Within LDA, a nanosheet of 4H-CdI2 (1-layer) is found to have an electron effective mass m* of 0.42 m₀.

AlIn5P3As3 (No. 8) was studied in GGA-PBEsol (remark: doubtful: the gap is so narrow that the bands may be inverted), where its electron effective mass m* equals 0.03 m₀.

Within GGA-PBEsol, Ga3AlAs3Sb (Pmm2) is found to have an electron effective mass m* of 0.04 m₀.

NaLiGeTeO6 (No. 146) was studied in GGA-PBEsol, where its electron effective mass m* equals 0.48 m₀.

Within PBE+D3(BJ), Mg4Cd2SSe2Te3 (No. 8) is found to have an electron effective mass m* of 0.18 m₀.

Mg3Al2Si3N8 (No. 6) was studied in GGA-PBEsol, where its electron effective mass m* equals 0.37 m₀.

MoSeTe (No. 160) was studied in LDA, where its electron effective mass m* equals 0.49 m₀.

Within GGA-PBE, a sheet of WMoTe4 (C2/m) (3 layers) (remark: doubtful) is found to have an electron effective mass m* of 0.48 m₀.

A nanosheet of BN (No. 187) (4-layer) was studied in vdW-DF-cx (remark: doubtful), where its electron effective mass m* equals 0.75 m₀.

the gallium sulfide GaS (No. 186) was studied in MS2, where its electron effective mass m* equals 0.54 m₀.

Within PBE+D3, Bi2ZnS4 (I-42d) is found to have an electron effective mass m* of 0.37 m₀.

KMg4AsO3 (P-6m2) was studied in GGA-PBE, where its electron effective mass m* equals 0.17 m₀.